Computed values

AK13 predicts that a neutral missing F atom (11-fold site) in CaF$_{2}$ (P$\bar{6}$2m) (54-atom cell) has a total magnetization of the cell of 0.999 μ_B and a maximum spin magnetic moment on a single atom of 0.033 μ_B. LDA gives IrIn(010) (C2/m) (4.4 Å film) an average DOS within approximately ±0.2 eV of the Fermi level of 0.900 states/eV per atom. mBEEF predicts that a neutral missing Ir atom in Ti$_{2}$Ir$_{2}$In (P4/mbm) (40-atom cell, from the pure elements) (remark: doubtful: it includes the strain energy of another functional's geometry) has a defect formation energy of 2.37 eV. PBEsol predicts that ZrPtZn (P$\bar{6}$2m) has a mean atomic volume of 17.0 Å³/atom. r2SCAN+D4+SOC predicts that the (11-20) surface of LiSrP (P-6m2) (8.5 Å film) has an electron affinity (EA) of 2.20 eV. BLYP gives CaTi$_{2}$Ir$_{2}$(100) (I4/mmm) (8.4 Å film) a vacuum work function of 2.52 eV. HSE06 predicts that Ge3Se5O (P1) has a density of 4.523 g/cm³, a mean NN distance of 2.172 Å, a length of lattice vector a of 5.994 Å, a lattice constant b of 6.166 Å, a c of 7.146 Å and an average distance from O to its 2 nearest neighbors of 1.773 Å. r2SCAN predicts that La3Fe5O12 (Ia-3d) has a maximum spin magnetic moment on a single atom of 4.146 μ_B. r2SCAN predicts that neutral H at an interstitial site in CaInAlF$_{6}$ (P312) (27-atom cell) has a total magnetization of the cell of 1 μ_B and a maximum spin magnetic moment on a single atom of 0.209 μ_B. PET-OMat-S (machine-learned potential) predicts that the (110) surface of Ta5Ru (P4/mmm) (9.1 Å film) has a γ$_{surf}$ of 2.38 J/m². HSE06 gives the (010) surface of GaAlSSe2 (Cc) (5.7 Å film) a calculated minimum direct band gap of 2.682 eV. HSE06 gives a slab model of the (001) surface of Au$_{4}$Ag$_{3}$In$_{2}$ (about 8 Å thick (on the ordered crystal's own axes), with Cu for the outermost Ag) an average DOS within approximately ±0.2 eV of the Fermi level of 0.252 states/eV per atom. HSE06 predicts that RhNbO$_{4}$(100) (I4$_{1}$md) (10.1 Å film) has an electron affinity (EA) of 6.04 eV. r2SCAN predicts that substitutional Ga on the Sn site (6-fold site) in SrRuSn$_{3}$ (I4mm) (1 in 15) has a substitution energy of -0.03 eV. PBEsol+U gives Al substituting for Ti in TiSiO4 (F-43m) (1 in 4) a total magnetization of the cell of 0.984 μ_B and a maximum spin magnetic moment on a single atom of 0.132 μ_B. HISS predicts that a neutral Al interstitial in LaInAl (P31m) (27-atom cell) (remark: doubtful: the cells may differ in a second way, such as a distortion that only some of them made, so their differences needn't come from the stated change) has an average DOS within approximately ±0.4 eV of the Fermi level of 0.328 states/eV per atom.